First-principles data

| formula | space group | system | method | remark | result |
|---|---|---|---|---|---|
| amorphous In-Ga oxide (In:Ga = 1:5) | - | In atom (neighbours O at 2.07, 2.09, 2.16, 2.26, 2.27 and 2.36 Å; nearest metal Ga at 2.91 Å), defect-free, quenched sample 3 | r2SCAN | not checked against measurements; a learned potential made the glass | initial-state In 1s binding-energy shift (relative to its element's mean in the defect-free film) -0.15 eV |
| rutile SnO2 | - | nickel-on-tin substitution, charge -2, spin 1, about D2h symmetry, nucleus: O with 2 Sn at 1.99 to 2.01 Å and 1 Ni at 2.09 Å, 2.09 Å from the atom with the most spin, mean of 4 alike | r2SCAN on HSE06 geometries | in a test radical the isotropic part was over 25% off the all-electron value | isotropic ¹⁷O hyperfine coupling a -24.2 MHz; axial ¹⁷O hyperfine coupling b (A∥ = a + 2b) -4.17 MHz |
| Mo3Al | Pm-3n | B trapped at a vacancy of Mo, B next to 11 Mo and 1 Al, one Al atom moved from its own site to a site of Mo, including the vacancy's formation, B taken from α-rhombohedral B, removed Mo referred to the pure element | r2SCAN | not checked against measurements | solution energy (without zero-point energy) 2.60 eV |
| AlOF in amorphous form | - | ligand transfer F* + GeCl4 → Cl* + GeFCl3, which hands Cl to a top Al atom (originally bonded to 4 F and 2 O), lateral cell area of 1.39 nm² | r2SCAN+rVV10 | not checked against measurements; one site of one small amorphous model; the starting site has a lower form | adsorption energy before reaction (negative if bound) -0.54 eV; reaction energy (from the separated reactants to the separated products) 0.41 eV; reaction energy (from the separated reactants to the adsorbed products, before desorption) -0.58 eV; desorption energy of the gaseous product 0.99 eV |